First-principles data

When BaLaBS4 (space group C2/m) is calculated with PBEsol, the static dielectric constant ε0 is 14.

We ran PBEsol on ZnCd2Al2Se6 (space group P1) and found that its static dielectric constant ε0 is 10.

We ran PBEsol on Mg3ZnSn2O8 (space group P-3m1) and found that its static dielectric constant ε0 is 17.

When ordered Sc₀.₃₇₅In₀.₃₇₅Ga₀.₂₅N (space group P2/m) is calculated with r2SCAN, the static dielectric constant ε0 is 74.